First-principles data

1. ZrNiGe (space group P63mc): HSE06 calculated band gap 0.00 eV
2. Ti₂ZnAl₃ (100) (space group Cmmm, no. 65), 3.8 Å film: PBEsol+DMFT maximum long-time d-shell magnetic moment in the paramagnetic phase 0.503 μB, largest unscreened (instantaneous) d-shell local moment 1.757 μB, mass enhancement factor 1.351